Simulation summary

crystal  space group  theory  atomic volume [Å3/atom]
MgZr3N  Pmmm  r2SCAN meta-GGA  19.1